Computed values

When (benzene)(1,3-cyclohexadiene)ruthenium adsorbed on amorphous Al2O3 film surface with an areal OH density of 7.2/nm² (surface cell area 1.11 nm²) is calculated with rev-vdW-DF2//r2SCAN+rVV10 (remark: not checked against measurements; includes a surface proton's move; one patch of a glass that a learned potential made; the slab has a lower form), the non-dissociative adsorption energy (negative if bound) is -0.81 eV.

When the etch step (*O)SiF3 + HCl(g) → *OH + SiClF3(g) (HCl breaking the last Si-O back bond) on hydroxylated (101) face of α-cristobalite (SiO2) bearing 4.9 Q³ silanols per nm² (cell area 1.63 nm²) is calculated with r2SCAN+rVV10, the bond length d_O–H in the product for the bond formed in the reaction is 0.97 angstrom.

We ran r2SCAN+rVV10 on the reaction [C6H13S]* + HfCl4 → Cl* + [C6H13S]HfCl3* at a full inhibitor layer of hexanethiol (bound by HexSH → C6H13S* + ½ H2; 5.7 per nm²), less one molecule per cell, on clean Ru(0001) (surface cell area 1.57 nm²) and found that its transition-state Hf–S distance (reacting atoms) is 2.52 angstrom, its transition-state Hf–Cl distance (reacting atoms) is 3.07 angstrom, its transition-state Cl–Ru distance (reacting atoms) is 2.50 angstrom and its transition-state S–Ru distance (reacting atoms) is 3.05 angstrom.

When the gas-phase dissociative ionization e⁻ + MoCl2(CO)3 → MoCl2(CO)2⁺ + CO + 2 e⁻ is calculated with B2GP-PLYP-D3(BJ)//ωB97X-D3(BJ) (remark: not checked against measurements; a ground state's spin is unsure), the 0 K thermochemical limit for the reaction is 9.44 eV.

We ran HSE06 on r2SCAN geometries on a Zn atom (bonded to 4 O; to 5 O without the defect; 2.58 Å from the defect) at an O vacancy (charge +2; the missing O was bonded to 2 Ga and 1 Zn; nearest metals Ga at 2.3 Å, Zn at 2.6 Å, Ga at 3.0 Å, Ga at 3.4 Å and Zn at 3.4 Å) in amorphous form of InGaZnO4 (remark: such values missed their lab check; a learned potential made the glass) and found that its ⁶⁷Zn quadrupolar coupling constant C_Q is 32.0 MHz.

We ran LAK on r2SCAN geometries on an O atom (bonded to 2 In and 1 Ga; 2.11 Å from the defect) at interstitial H (charge -1; as a hydroxyl; nearest metals Zn at 2.4 Å, Ga at 2.9 Å, In at 2.9 Å, In at 2.9 Å and In at 3.0 Å) in amorphous 2:1:1 indium-gallium-zinc oxide (remark: such values missed their lab check; a learned potential made the glass; it may ionize in a larger cell; metals trap two of the electrons, and in HSE06 such forms are almost never as stable as charge +1) and found that its ¹⁷O quadrupole coupling C_Q (eQV_zz/h) is 4.03 MHz.

When the gas-phase reaction SiMe3(NHSiMe3) → SiMe3 + NHSiMe3 is calculated with PBE0-D3(BJ), the reactant Si-N distance to the leaving group is 1.733 angstrom, the total Wiberg-Mayer bond order to the leaving ligand is 0.86, the relaxed force constant of the cleaved bond, before cleavage is 394 N/m, the Bader charge of the leaving ligand in the reactant is -0.79 e and the non-ZPE-corrected dissociation energy to fragments in their unrelaxed geometries is 482 kJ mol⁻¹.

When a vacancy of O in HfO2 (Pca21) (charge +1, spin 1/2, on the O site with 3 Hf at a mean 2.10 Å, about C1 symmetry, nucleus: Hf with 7 O at 2.04 to 2.26 Å, 6.47 Å from the atom with the most spin) is calculated with DD-PBE0 on HSE06 geometries (remark: the electron may be partly the host's own), the site spin magnetisation (Voronoi-cell integration) is 0.004 electrons.

When tBuNH2 adsorbed on Si(100)-(2×1), with one Cl on each dimer atom (coverage 0.85 per nm², reacted: its N on 1 Si, Cl came loose from the slab, and in the surface 1 Si-Cl bond opened) is calculated with rev-vdW-DF2//r2SCAN+rVV10 (remark: not checked against measurements; other products may be lower), the E_ads for reactive adsorption from the gas phase (negative if exothermic) is -0.34 eV.

When the reaction O-H* + HfCl4 → O-HfCl3* + HCl at a full inhibitor layer of aniline (bound by aniline + OH* → C6H6N* + H2O; 2.3 per nm²) on hydroxylated monoclinic ZrO2(-111) facet bearing 4.5 bridging OH groups per square nanometer (surface cell area 1.33 nm²) is calculated with optB88-vdW//r2SCAN+rVV10 (remark: not checked against measurements; the separated products may be too high), the reaction energy between isolated reactants and isolated products is -1.22 eV.

We ran optB88-vdW//rev-vdW-DF2 on the reaction TiHCpCl2* → TiCpCl2* + H* on Al-terminated Al3Ti(110) (remark: this method puts whole depositions too far uphill) and found that its Δ_rE for separately adsorbed species is 0.11 eV.

We ran PBEsol on HSE06 geometries on N substituting for C neighboring F in an interstitial position in 4H-SiC (P6_3mc) (4H polytype, charge +1, spin 1/2, on the quasi-cubic site of C, about Cs symmetry, nucleus: Si with 4 C at 1.87 to 1.91 Å, 2.44 Å from the atom with the most spin) (remark: this charge is never the stable one; the isotropic part lacks core polarization) and found that its isotropic ²⁹Si hyperfine parameter A_iso is -16.7 MHz and its axial component b of the ²⁹Si hyperfine tensor (A∥ = a + 2b) is 0.01 MHz.